Computed values

Sc$_{2}$InN$_{3}$ in I4/mmm, #139, C at the N position (C$_{\mathrm{N}}$) (next to 4 In and 2 Sc), 1-in-15 replacement / GGA-PBE (remark: doubtful) / substitution energy: 3.17 eV
TaNbCN in P3m1, #156, Se at the C position (Se$_{\mathrm{C}}$), 1-in-9 replacement / GGA-PBEsol / substitution energy: 3.97 eV
Sn$_{2}$S$_{3}$Se in P3m1, #156, Ti at the Sn position (Ti$_{\mathrm{Sn}}$) (next to 6 S), 1-in-8 doping, with +1% equibiaxial strain parallel to (0001) / DFT-LDA / substitution energy: -2.14 eV
Mo2S2SeTe in P3m1, Br substituting for Se, 1 in 4 / MACE-MPA-0+D3(BJ) (machine-learned potential) / substitution energy: 0.56 eV